Simulation summary

Formula & System & Functional & Remark & ΔE$_{vac}$ (adsorbate-covered minus adsorbate-free surface) [eV] \\
\hline
β-Si3N4(0001) with 6.0 NH2 and 6.0 NH per nm² & reacted hexafluoroacetylacetone (enol) (split into C5HF6O2 (with no bond to the surface) and H (on N)), coverage 0.67 per nm² & r2SCAN on r2SCAN+rVV10 geometries & other products may be lower & 1.23 \\